GaN:O (P6_3mc, N_O = 6.1×10²⁰ cm⁻³, substitutional on 1.39% of the N sublattice), regularly spaced neutral dopants, constrained to the pristine r2SCAN cell, no SO coupling
functional: LAK on r2SCAN geometries
remark: the same calculation in HSE06 missed its lab check
BM shift (undoped host, RBA, same electron density n): 1.049 eV
optical effective mass m*$_{opt}$ from rigidly filling the undoped host's conduction band with as many electrons: 0.373 m₀
bare plasma energy for the same number of electrons in the rigid bands of the undoped host: 1.50 eV

4H-carborundum, complex of a boron-for-carbon substitution and an oxygen-for-carbon substitution, 4H polytype, charge +1, on the C site with 4 Si at 1.89 Å and the C site with 4 Si at 1.88 to 1.90 Å, atom: O with 4 Si at 1.89 to 2.33 Å, part of the defect
functional: HSE06 ΔSCF on r2SCAN geometries
remark: such values missed their lab check
O 1s core-level binding energy shift relative to substitutional O on the C site in charge state +2: -0.60 eV

near-interface W_In plus H in an a-HfO$_2$/a-In$_3$GaZn$_2$O$_8$ stack, 1.3 angstroms inside the In$_3$GaZn$_2$O$_8$ (amorphous) from interface 1
functional: r2SCAN meta-GGA
remark: one site in one model; includes a wider rearrangement of the stack; its depth differs with its charge; not checked against measurements
ΔE of the passivation reaction with H$_2$ molecules as reference, E$_F$ = midgap of a-In$_3$GaZn$_2$O$_8$ (ΔE < 0 exothermic): -1.25 eV

CCHCH(O)CHCHCH ring adsorbed on Ir(111)
functional: rev-vdW-DF2
nearest surface Ir distance from adsorbate O: 2.02 Å
nearest surface Ir distance from adsorbate C: 2.08 Å
intramolecular O–C bond length of the adsorbed species: 1.42 Å
d$_{max}$(C-C) within the adsorbate: 1.55 Å

moly disilicide (I4/mmm), vacancy-mediated Si self-diffusion jump, jump distance 2.63 Å, fractional displacement (-0.5, -0.5, -0.17)
functional: RPBE
remark: not checked against measurements
migration energy E$_m$: 0.52 eV

[Ni(HSO$_4$)(H$_2$O)$_5$]+ in water, octahedral, triplet, ligand bound by 1 sulfuryl O, protonated at sulfuryl O; ligand, in any protonation state: sulfate
functional: ωB97M-V/SMD//B3LYP-D4 with no outer waters
IAO charge on Ni: 1.41 e
intrinsic atomic orbital charge on the hydrogen sulfate ligand: -0.9 e
IAO group charge averaged over the water ligands: 0.10 e
maximum hydrogen IAO charge: 0.444 e
Ni atomic spin density: 1.78

In-Ga-Zn oxide (amorphous, 4:1:1 metal atomic ratio), O atom (bonded to 2 In and 1 Ga at 1.85 to 2.25 Å), quenched structure 3, no defects
functional: r2SCAN meta-GGA
remark: such values missed their lab check; a learned potential made the glass
¹⁷O QCC (C_Q): 5.62 MHz
electric-field-gradient (EFG) asymmetry η: 0.42

amorphous WO3 with 4.1 OH per nm² (a model of tungsten's native oxide), reaction HfCp(NMe2)3 → Hf(C5H5)(NMe2)2* + NMe2* (HfCp(NMe2)3 = (cyclopentadienyl)tris(dimethylamido)hafnium), 1.46 nm² cell, gas at 10 Pa
functional: transition-state theory on optB88-vdW//r2SCAN+rVV10
remark: r2SCAN+rVV10 missed its lab check on sticking probabilities; one patch of a glass that a learned potential made; the product can fall back, so it assumes a further step that takes 1 s; with estimated vibrations
base-10 logarithm of the per-site net rate in s⁻¹ at 150 °C, assuming no competing reactions: 1.8
base-10 logarithm of the per-site net rate in s⁻¹ at 250 °C, assuming no competing reactions: 0.2
base-10 logarithm of the per-site net rate in s⁻¹ at 350 °C, assuming no competing reactions: -2.6
base-10 logarithm of the per-site net rate in s⁻¹ at 450 °C, assuming no competing reactions: -4.7